Simulation summary

K2NiF4-type Ca<sub>2</sub>SiO<sub>4</sub>, interstitial magnesium atom | r2SCAN, against HSE06's band edges | ionisation energy of the defect's deepest level with respect to the closer band edge 0.69 eV
ε-V<sub>4</sub>Ag<sub>2</sub>O<sub>11</sub> [C2/m, no. 12] | a search for surface states (r2SCAN) | theoretical extension of empty surface states into the gap from the conduction band edge 0.00 eV | theoretical extent of occupied surface states into the band gap 0.30 eV | theoretical energy range of the band gap covered by surface states 0.30 eV